Computed values

| compound | space group | case | method | remark | result |
|---|---|---|---|---|---|
| tetragonal Al7La4NiPd6Pt2 | P-42m, #111 | large pair separation | HISS | doubtful: it includes the strain energy of another functional's geometry | energy of the pair relative to the two isolated defects -0.206 eV |
| tetragonal S2Sn | I-42d, #122 | (110) surface, 8.1-Å-thick slab | PET-OMat-S (machine-learned potential) | - | surface energy σ 0.5 J/m^2 |
| orthorhombic Al3NP2 | Imm2, #44 | C_N center, on 1 of 9 sublattice sites | HSE06 hybrid DFT | doubtful: it includes the strain energy of another functional's geometry | ΔE_sub 3.2 eV |
| tetragonal Ir3MoZr4 | I4/mmm, #139 | Fe_Ir center (site 2 of 2), on 1 of 12 sublattice sites | r2SCAN+rVV10 | doubtful: it includes the strain energy of another functional's geometry | ΔE_sub 1.6 eV |